Computed values

Task: estimate the PET-OMAD-S (machine-learned potential) result for tellurium substituting for tungsten (TeW) in orthorhombic WAlO₄ [Cmmm] (site fraction 1/4).
Answer: energy of substitution 4.66 eV

Q: What does MACE-MPA-0 (machine-learned potential) give for lithium substituting for silver (LiAg) in tetragonal Ca₂AgAl₇ [P4̄m2] (site fraction 1/4)?
A: The energy of substitution is 0.31 eV.

Q: What does PBEsol+D3(BJ) give for indium substituting for aluminum (InAl) in trigonal Ca₂Al₂Se₅ [P3̄m1] (site fraction 1/8) (remark: doubtful: it includes the strain energy of another functional's geometry)?
A: The energy of substitution is 0.65 eV.

Q: What does SevenNet-0 (machine-learned potential) give for fluorine substituting for oxygen (FO) (site 1 of 3) in γ-Ti₃O₅ (site fraction 1/20)?
A: The energy of substitution is 0.41 eV.

Q: What does r2SCAN+rVV10 give for ruthenium substituting for iron (RuFe) in tetragonal TiFeO₄ [I4̄m2] (site fraction 1/5) (remark: doubtful)?
A: The energy of substitution is 0.34 eV.

Q: What does vdW-DF3-opt1 give for zirconium substituting for titanium (ZrTi) in hexagonal TiCu₂ [P6/mmm] (site fraction 1/9)?
A: The energy of substitution is 0.04 eV.

Task: estimate the r2SCAN+SOC result for iridium substituting for platinum (IrPt) (site 3 of 4) in tetragonal Mg₂RuPt₉ [P4/mmm] (site fraction 1/18).
Answer: energy of substitution 0.68 eV

Task: estimate the PET-MAD-S 1.6 (machine-learned potential) result for cadmium substituting for zinc (CdZn) in tetragonal LiZn₂GaS₄ [I4̄2m] (site fraction 1/8).
Answer: energy of substitution 0.48 eV